First-principles data

[r2SCAN+rVV10 with HSE06 band edges] TaSb₂(201̄) on a hexagonal BN(0001) substrate (remark: this method failed a lab check: a barrier's change between two metals on one substrate): ΦBn = 3.54 eV, ΦBp = 1.98 eV
[r2SCAN+rVV10 with HSE06 band edges] P4/mbm V3B2(100) on Fm-3m GeTe(100) (remark: this method failed a lab check: a barrier's change between two metals on one substrate): ΦBn = 0.24 eV, ΦBp = 0.04 eV
[r2SCAN+rVV10 with HSE06 band edges] ML MoSe₂ supported on Zr(101̄0) (remark: the sheet didn't stay whole; this method failed a lab check: a barrier's change between two contacts, against spectra): ΦBn = 0.835 eV, ΦBp = 0.97 eV
[r2SCAN with HSE06 band edges] Ti₃Au contact on 3C-SiC(001) (remark: this method failed its lab check): ΦBn = 0.49 eV, ΦBp = 1.73 eV
[r2SCAN+rVV10 with HSE06 band edges] Ta₂AlC(0001) on a ZrGeTe₄(010) substrate (remark: this method failed a lab check: a barrier's change between two metals on one substrate): ΦBn = 0.28 eV, ΦBp = 0.36 eV
[r2SCAN with HSE06 band edges] HfGe₂ contact on GaSb(001) (remark: this method failed a lab check: a barrier's change between two contacts on one III–V crystal; this method failed a lab check: a barrier's change between two nitrides or other such compounds on Si or Ge): ΦBn = 0.41 eV, ΦBp = 0.13 eV
[r2SCAN with hybrid band edges] a-Nb₀.₈B₀.₂O₂.₃ deposited on GaN (remark: a learned potential made the glass; this method failed a lab check: barrier for electrons): conduction band offset Ec(Nb₀.₈B₀.₂O₂.₃) − Ec(GaN) = 0.533 eV
[r2SCAN+rVV10 with HSE06 band edges] CuZn(110) on TiO2-ended SrTiO3(001) (cubic perovskite structure): ΦBn = 0.39 eV